Computed values

crystal; symmetry; system; method; remark; result
orthorhombic Ru2IrAg; Pmm2, #25; +1% biaxial strain parallel to (001); LDA; -; electronic density of states near the Fermi level (within about 0.4 eV) 1.146 states/eV per atom
orthorhombic Au3In5Sn3Sb; Amm2, #38; +0.75% biaxial strain parallel to (001); PBE; -; electronic density of states near the Fermi level (within about 0.4 eV) 0.423 states/eV per atom
tetragonal MgCd2Mn3Te6; P4/mmm, #123; -; LDA; -; "electronic density of states near the Fermi level (within about 0.4 eV) 0.422 states/eV per atom; spin polarization near the Fermi level -13.06 %; largest atomic spin magnetic moment 4.461 μ_B"
monoclinic ZrMo5N6; C2/m, #12; +2% biaxial strain parallel to (010); PBE; -; electronic density of states near the Fermi level (within about 0.4 eV) 0.422 states/eV per atom
Si3Sb4; P63/m; +3% uniaxial strain along [1-100]; TPSS; doubtful; electronic density of states near the Fermi level (within about 0.4 eV) 0.297 states/eV per atom
Mo3ReS8; Imm2; +2% biaxial strain in the (010) plane; GFN1-xTB (tight binding); -; electronic density of states near the Fermi level (within about 0.4 eV) 0.239 states/eV per atom
trigonal ordered TiTa0.5Nb0.5Co4; P3m1, #156; -; LDA; -; "electronic density of states near the Fermi level (within about 0.4 eV) 1.504 states/eV per atom; spin polarization near the Fermi level -5.26 %; largest atomic spin magnetic moment 0.419 μ_B"
hexagonal LuFe6Ge3Si3; P-6m2, #187; uniaxial [0001] strain of +2.4%, laterally clamped; PBE; -; "electronic density of states near the Fermi level (within about 0.4 eV) 0.787 states/eV per atom; spin polarization near the Fermi level -39.08 %; largest atomic spin magnetic moment 1.418 μ_B"